Computed values

Task: estimate the HSE06 result for Ga2Cu2SeTe3 in C2, No. 5 (biaxial ε∥ = -3.6%, (001) plane).
Answer: length of lattice vector a 12.69 angstrom, lattice parameter b 5.758 angstrom, c lattice constant 6.121 angstrom, density ρ 6.008 g/cm3, average nearest-neighbour interatomic distance 2.472 angstrom and minimum distance from Te to its nearest neighbors 2.543 angstrom

Task: estimate the PET-OMAD-S (machine-learned potential) result for Zn3La3SiGe2 in R32, No. 155.
Answer: average volume per atom 22.1 Å^3/atom

Q: What does PBEsol give for ordered ScSe0.5Te0.5 in P6_3/mmc, No. 194?
A: The resistivity ρ at 300 K is 39.5 micro-ohm cm.

Q: What does PBEsol give for lanthanum nickel palladium arsenide (LaNiPdAs2) in I-4m2, No. 119 (biaxial ε∥ = +0.5%, (110) plane)?
A: The average volume per atom is 18.0 Å^3/atom.